Crystal, Symmetry, Case, Theory, Magnetic moment [μB/atom]
Ca2MnO3, Immm, +1.2% uniaxial strain along [010], HSE, 0.0
manganese aluminum (MnAl), "Pm-3m, No. 221", +0.8% biaxial strain in the (001) plane, MS1, 1.5
half-Heusler DyNiSb, -, -, r²SCAN, 1.7
ordered WVS2.5Te1.5, "P3m1, No. 156", on the lattice of W2Mo2S5Te3, r2SCAN+D3(BJ), 0.2
D019 WCo3, -, -, AM05, 0.2
silver vanadium selenide Ag3VSe4, "Imm2, No. 44", -, GGA-PBEsol, 0.1
Co4PdCu intermetallic, "P-6, No. 174", "+1.6% uniaxial strain along [11-20], other dimensions held", r²SCAN, 1.3
C4H12CuN2O4, "P21/c, No. 14", -, rVV10, 0.0